TaFePt14 (space group P4/mmm), neutral Pt vacancy (site 3 of 5), 32-atom cell by r2SCAN+rVV10 (remark: doubtful) → net spin moment of the cell 11.41 μB